ωB97M-V//ωB97X-D3(BJ) gives the gas-phase dissociative ionization e⁻ + AgCp → Ag + Cp⁺ + 2 e⁻ (remark: not checked against measurements) a thermochemical threshold at 0 K of 9.88 eV.
rev-vdW-DF2 gives S absorbed interstitially just under the (111) surface of Al (2.0 sulfur atoms per nm², in the most stable of the sites lying up to 2.15 Å under the surface) (remark: this method missed its lab check on pure metals; a host atom moved far off its site) a ΔE$_{abs}$ of S vs. gas-phase H$_{2}$S − H$_{2}$ (negative = exothermic) of 0.13 eV and an energy relative to the adsorbed state S* of 2.00 eV.
r²SCAN predicts that interstitial potassium ($\mathrm{K_{i}}$) diffusion in c-indium(III) oxide (path: the lowest for long-range travel, charge +1) (remark: a rival form or path lies close; not checked against measurements) has a migration volume ΔV$_{m}$ = ∂E$_{m}$/∂P of 3.3 Å³, a minimum ∂E$_{m}$/∂ε$_{biax}$ over orientations, (001) plane, tensile strain positive of -117 meV/%, a highest slope of migration energy vs. tensile biaxial strain in the (001) plane among hop orientations of 22 meV/%, a smallest signed change in migration barrier per unit tensile strain over all orientations, uniaxial stress along [110] of -40 meV/% and a maximum strain derivative of the migration barrier over orientations, uniaxial stress along [110] (tensile strain positive) of 40 meV/%.
optB88-vdW//rev-vdW-DF2 gives the reaction AlH(Cp)* → AlH* + (Cp)* on Al-terminated γ-TiAl(110) (remark: this method puts whole depositions too far uphill) a Δ$_{r}$E for separately adsorbed species of 0.23 eV.
ωB97X-D3(BJ) gives gaseous CFClBrI⁻ (doublet, anion of: bromochlorofluoroiodomethane) a zero-point energy correction of 0.217 eV, a lowest harmonic vibrational wavenumber of 54 1/cm and a maximum harmonic vibrational wavenumber of 1052 1/cm.
HSE06 on r2SCAN+rVV10 geometries gives indium-doped bulk AlN in the graphite-like hexagonal phase (sheets held planar, 16.7% doping on a cation basis, dopants filling neighboring sheets one by one) (unstrained Al$_{40}$In$_{8}$N$_{48}$ supercell) (remark: not checked against measurements) a relative energy with respect to the wurtzite phase of 319.8 meV per formula unit.
ωB97M-V//ωB97X-D3(BJ) gives gaseous WCp (name: (cyclopentadienyl)tungsten) (remark: not checked against measurements; a ground state's spin is unsure) a vertical detachment energy of the anion of 0.77 eV.
RPBE//rev-vdW-DF2 predicts that the CH$_{3}$CH$_{2}$CH$_{3}$* → CH$_{3}$CH$_{2}$CH$_{2}$* + H* step on the Si-terminated IrSi(011) slab (axes b < a < c) has an E$_{TS}$ relative to the gas-phase reactant of 1.48 eV.